Computed values

B2GP-PLYP-D3(BJ)//ωB97X-D3(BJ) run on gas-phase dissociative electron attachment e⁻ + Ni(MeCp)H → NiH + MeCp⁻ (remark: not checked against measurements; spin-contaminated) finished: thermodynamic energy threshold E_thr at 0 K = 1.42 eV
PBE0-D3(BJ)//ωB97X-D3(BJ) run on the gas-phase dissociative electron attachment e⁻ + MgBr(NH2) → MgBr + NH2⁻ (remark: not checked against measurements) finished: thermodynamic energy threshold E_thr at 0 K = 2.78 eV
B2GP-PLYP-D3(BJ)//ωB97X-D3(BJ) run on electron-induced dipolar dissociation of gaseous HfF3(NH2) into HfF3⁺ and NH2⁻ (remark: not checked against measurements) finished: thermodynamic energy threshold E_thr at 0 K = 12.04 eV
ωB97M-V//ωB97X-D3(BJ) run on electron-impact ion-pair formation from gas-phase RhF(CO)2 giving Rh(CO)2⁺ and F⁻ (remark: not checked against measurements; a ground state's spin is unsure) finished: thermodynamic energy threshold E_thr at 0 K = 8.71 eV
PBE0-D3(BJ)//ωB97X-D3(BJ) run on the gas-phase dissociative ionization e⁻ + MnI(CO)5 → Mn(CO)5 + I⁺ + 2 e⁻ (remark: not checked against measurements; includes a large, rough spin-orbit shift) finished: thermodynamic energy threshold E_thr at 0 K = 12.61 eV
PBE0-D3(BJ)//ωB97X-D3(BJ) run on gas-phase ion-pair formation e⁻ + AlEtCl → AlCl⁻ + C2H5⁺ + e⁻ (remark: not checked against measurements) finished: thermodynamic energy threshold E_thr at 0 K = 9.21 eV
ωB97M-V//ωB97X-D3(BJ) run on the gas-phase dissociative ionization e⁻ + TaMe3 → TaMe2⁺ + CH3 + 2 e⁻ (remark: not checked against measurements; a ground state's spin is unsure; spin-contaminated) finished: thermodynamic energy threshold E_thr at 0 K = 9.77 eV
CCSD(T)//ωB97X-D3(BJ) run on the gas-phase dissociative electron attachment e⁻ + AsH2I → AsHI⁻ + H (remark: not checked against measurements) finished: thermodynamic energy threshold E_thr at 0 K = 1.18 eV
ωB97M-V//ωB97X-D3(BJ) run on CoHF⁺ formation from gas-phase CoHF2 (e⁻ + CoHF2 → CoHF⁺ + F + 2e⁻) (remark: not checked against measurements; spin-contaminated) finished: thermodynamic energy threshold E_thr at 0 K = 14.08 eV
r2SCAN-D4//ωB97X-D3(BJ) run on the gas-phase dissociative electron attachment e⁻ + i-C3F7OCH3 → i-C3F7 + OCH3⁻, parent molecule: heptafluoroisopropyl methyl ether (remark: not checked against measurements) finished: thermodynamic energy threshold E_thr at 0 K = 2.17 eV
r2SCAN-D4//ωB97X-D3(BJ) run on the gas-phase dissociative electron attachment e⁻ + AlMe3(PMe3) → AlMe2(PMe3) + CH3⁻ (remark: not checked against measurements) finished: thermodynamic energy threshold E_thr at 0 K = 3.37 eV
PBE0-D3(BJ)//ωB97X-D3(BJ) run on dissociative ionization of gaseous ZrCl(OH)3 into Zr(OH)3 + Cl⁺ + 2 e⁻ by electron impact (remark: not checked against measurements) finished: thermodynamic energy threshold E_thr at 0 K = 18.07 eV
CCSD(T)//ωB97X-D3(BJ) run on the gas-phase dissociative ionization e⁻ + Rh(CO)(CNMe) → Rh(CNMe)⁺ + CO + 2 e⁻, CNMe: methyl isocyanide (remark: not checked against measurements) finished: thermodynamic energy threshold E_thr at 0 K = 8.44 eV
r2SCAN-D4//ωB97X-D3(BJ) run on the gas-phase dissociative ionization e⁻ + AuMe2(PMe3) → AuMe(PMe3) + CH3⁺ + 2 e⁻ (remark: not checked against measurements) finished: thermodynamic energy threshold E_thr at 0 K = 10.39 eV
CCSD(T)//ωB97X-D3(BJ) run on ionizing electron–MgCl(NH2) collision producing MgCl + NH2⁺ + 2e in the gas phase (remark: not checked against measurements) finished: thermodynamic energy threshold E_thr at 0 K = 14.71 eV
B2GP-PLYP-D3(BJ)//ωB97X-D3(BJ) run on dissociative ionization of gaseous CrI3 into CrI2 + I⁺ + 2 e⁻ by electron impact (remark: not checked against measurements; includes a large, rough spin-orbit shift; spin-contaminated) finished: thermodynamic energy threshold E_thr at 0 K = 12.05 eV
CCSD(T)//ωB97X-D3(BJ) run on dissociative ionization of gaseous AlH2(NH2) into AlH(NH2) + H⁺ + 2 e⁻ by electron impact (remark: not checked against measurements) finished: thermodynamic energy threshold E_thr at 0 K = 17.26 eV
CCSD(T)//ωB97X-D3(BJ) run on e + RuF3(NH2) → NH2 + RuF3+ + 2e (dissociative ionization, gas phase) (remark: not checked against measurements; a ground state's spin is unsure) finished: thermodynamic energy threshold E_thr at 0 K = 13.19 eV
B2GP-PLYP-D3(BJ)//ωB97X-D3(BJ) run on electron-impact ion-pair formation from gas-phase RuI(CO) giving Ru(CO)⁺ and I⁻ (remark: not checked against measurements; a ground state's spin is unsure) finished: thermodynamic energy threshold E_thr at 0 K = 7.16 eV
ωB97M-V//ωB97X-D3(BJ) run on gas-phase dissociative ionization e⁻ + SnMe(CF3) → SnMe⁺ + CF3 + 2 e⁻ (remark: not checked against measurements) finished: thermodynamic energy threshold E_thr at 0 K = 9.25 eV
PBE0-D3(BJ)//ωB97X-D3(BJ) run on gas-phase dissociative ionization e⁻ + MgCp(NHMe) → MgCp + NHMe⁺ (rearranged) + 2 e⁻ (remark: not checked against measurements) finished: thermodynamic energy threshold E_thr at 0 K = 9.03 eV
CCSD(T)//ωB97X-D3(BJ) run on formation of rearranged O2CH⁺ from Ga(O2CH) by electron impact in the gas phase (other products: Ga + 2e⁻) (remark: not checked against measurements) finished: thermodynamic energy threshold E_thr at 0 K = 12.31 eV
PBE0-D3(BJ)//ωB97X-D3(BJ) run on gas-phase dissociative ionization e⁻ + BMe2(OSiH3) → BMe(OSiH3) + CH3⁺ + 2 e⁻ (remark: not checked against measurements) finished: thermodynamic energy threshold E_thr at 0 K = 14.23 eV
r2SCAN-D4//ωB97X-D3(BJ) run on Rh(OAc)2⁻ formation through loss of neutral OAc in DEA to gaseous Rh(OAc)3 (remark: not checked against measurements) finished: thermodynamic energy threshold E_thr at 0 K = 1.57 eV
r2SCAN-D4//ωB97X-D3(BJ) run on dissociative ionization of gaseous HCO into CH + O⁺ + 2 e⁻ by electron impact (remark: not checked against measurements) finished: thermodynamic energy threshold E_thr at 0 K = 22.21 eV
B2GP-PLYP-D3(BJ)//ωB97X-D3(BJ) run on Co(OH)⁻ formation through loss of neutral OH in DEA to gaseous Co(OH)2 (remark: not checked against measurements) finished: thermodynamic energy threshold E_thr at 0 K = 3.24 eV
B2GP-PLYP-D3(BJ)//ωB97X-D3(BJ) run on BCl(OH)⁺ formation from gas-phase BCl2(OH) (e⁻ + BCl2(OH) → BCl(OH)⁺ + Cl + 2e⁻) (remark: not checked against measurements) finished: thermodynamic energy threshold E_thr at 0 K = 12.09 eV
CCSD(T)//ωB97X-D3(BJ) run on GaO⁺ formation from gas-phase GaO2 (e⁻ + GaO2 → GaO⁺ + O + 2e⁻) (remark: not checked against measurements) finished: thermodynamic energy threshold E_thr at 0 K = 13.11 eV
B2GP-PLYP-D3(BJ)//ωB97X-D3(BJ) run on dissociative electron attachment to gas-phase CaBr2 yielding Br⁻ and CaBr (remark: not checked against measurements) finished: thermodynamic energy threshold E_thr at 0 K = 1.01 eV
PBE0-D3(BJ)//ωB97X-D3(BJ) run on dissociative ionization of gaseous TiCl2Br into TiClBr + Cl⁺ + 2 e⁻ by electron impact (remark: not checked against measurements) finished: thermodynamic energy threshold E_thr at 0 K = 17.41 eV
B2GP-PLYP-D3(BJ)//ωB97X-D3(BJ) run on dissociative electron capture by gaseous BCl2I to give BClI⁻ and atomic chlorine (remark: not checked against measurements) finished: thermodynamic energy threshold E_thr at 0 K = 3.39 eV
ωB97M-V//ωB97X-D3(BJ) run on electron-induced dipolar dissociation of gaseous BF(NH2)2 into BF(NH2)⁺ and NH2⁻ (remark: not checked against measurements) finished: thermodynamic energy threshold E_thr at 0 K = 12.00 eV